{"compound": "clean (110) facet of W", "system": "reaction [C2H3O2]* + HfCl4 → Cl* + [C2H3O2]HfCl3* at a full inhibitor layer of acetic acid (bound by AcOH → C2H3O2* + ½ H2; 7.4 per nm²), less one molecule per cell,, 1.48 nm² of surface per supercell", "method": "r²SCAN+rVV10", "Bader charge of the reacting W atom at the transition state [e]": 0.08, "Bader charge of the reacting O atom at the transition state [e]": -1.27, "Bader charge of the reacting Hf atom at the transition state [e]": 2.56, "Bader charge of the reacting Cl atom at the transition state [e]": -0.67}